crystal & space group & functional & result \\
\hline
Ni10HgAu intermetallic & C2/m & PBEsol & density of states within about 0.4 eV of the Fermi level 1.499 states/eV per atom; spin polarisation near the Fermi level -56.51 %; largest spin moment on one atom 0.571 μB \\
Ba2CdF6 & I4/mmm & r²SCAN & mean electron effective mass 0.57 electron masses \\